Crystal & Functional & Closest Ti(ads)–N(surf) contact [Å] & Shortest bond from adsorbate Ti to surface Ti [Å] & Closest N(ads)–Ti(surf) contact [Å] & Longest intra-adsorbate Ti-N bond length [Å] & Longest intra-adsorbate C-N bond length [Å] & Longest intra-adsorbate Ti-C bond length [Å] \\
\hline
Ti(N(CH3)2)Cp(NH) adsorbed on N/Ti-terminated TiN(100) & rev-vdW-DF2 & 2.03 & 2.83 & 2.01 & 2.11 & 1.47 & 2.43 \\